Calculated properties

| formula | space group | case | theory | remark | result |
|---|---|---|---|---|---|
| ScGa2AlO6 | C2/m | - | MACE-MPA-0+D3(BJ) (machine-learned potential) | - | lowest zone-center optical phonon frequency (negative if imaginary) -78.82 cm⁻¹ |
| CoAlF5 | Immm | - | DFT-HSE06 | - | lowest zone-center optical phonon frequency (negative if imaginary) 51.92 cm⁻¹ |
| potassium iridium sulfide KIrS$_2$ | #194 | - | PET-OMAD-S (machine-learned potential) | - | lowest zone-center optical phonon frequency (negative if imaginary) 39.30 cm⁻¹ |
| LuAu2AgGa2 | P-3m1 | - | MACE-MPA-0 (machine-learned potential) | - | lowest zone-center optical phonon frequency (negative if imaginary) 20.03 cm⁻¹ |
| SrTiV2O8 | P-3m1 | - | DFT-PBEsol | - | lowest zone-center optical phonon frequency (negative if imaginary) -51.19 cm⁻¹; average ε$_∞$ 4.782; n$_∞$ (orientational average) 2.187; birefringence n$_∥$ − n$_⊥$ relative to the optic axis -0.172 |
| Zn2InSb2 | P-3m1 | - | PET-OMat-S (machine-learned potential) | - | lowest zone-center optical phonon frequency (negative if imaginary) 41.38 cm⁻¹ |
| Mg$_2$Cd$_3$S$_4$Se | #160 | -1.5% biaxial strain in the (10-10) plane | DFT-PBEsol | - | lowest zone-center optical phonon frequency (negative if imaginary) 25.15 cm⁻¹ |
| ScHf2Rh3 | P4/mmm | - | HISS | - | lowest zone-center optical phonon frequency (negative if imaginary) 61.51 cm⁻¹ |
| magnesium cadmium zinc sulfide Mg$_2$Cd$_3$ZnS$_6$ | #21 | - | DFT-r2SCAN | - | lowest zone-center optical phonon frequency (negative if imaginary) 59.68 cm⁻¹; lattice thermal conductivity at 300 K, averaged over x, y and z 9.007 W/m-K; mean κ$_{lat}$ of the monoisotopic crystal at T = 300 K 9.275 W/m-K |
| Ta3NbCo2 | Fmm2 | - | DFT-HSE06 | - | lowest zone-center optical phonon frequency (negative if imaginary) 83.85 cm⁻¹ |
| CaYSbS | R3m | - | PET-OMat-S (machine-learned potential) | - | lowest zone-center optical phonon frequency (negative if imaginary) 113.2 cm⁻¹ |
| GaAlAsSb | #25 | at 1.5 GPa | DFT-r2SCAN | doubtful: the pseudopotential, basis or grid may have caused an error | lowest zone-center optical phonon frequency (negative if imaginary) 77.25 cm⁻¹ |
| Hf2PdCu3 | P4mm | - | DFT-PBEsol | - | lowest zone-center optical phonon frequency (negative if imaginary) 77.50 cm⁻¹; basal-plane ρ$_e$-ph at 300 K 23.79 μΩ·cm; phonon-induced electrical resistivity in the c direction at 300 K 75.80 μΩ·cm; electron-phonon coupling constant λ 0.305; electron mean free path at 300 K 8.277 nm |
| NbMo$_2$Cu intermetallic | #123 | - | DFT-HSE06 | - | lowest zone-center optical phonon frequency (negative if imaginary) 169.3 cm⁻¹ |
| InAl$_3$SbAs$_3$ | #156 | -3% biaxial strain in the (10-10) plane | PET-OMat-S (machine-learned potential) | - | lowest zone-center optical phonon frequency (negative if imaginary) 30.99 cm⁻¹ |
| titanium molybdenum aluminum carbide TiMo$_2$AlC$_2$ | #194 | - | DFT-PBEsol | - | lowest zone-center optical phonon frequency (negative if imaginary) 69.92 cm⁻¹; basal-plane ρ$_e$-ph at 300 K 35.92 μΩ·cm; phonon-induced electrical resistivity in the c direction at 300 K 84.05 μΩ·cm; electron-phonon coupling constant λ 0.458; electron mean free path at 300 K 3.935 nm |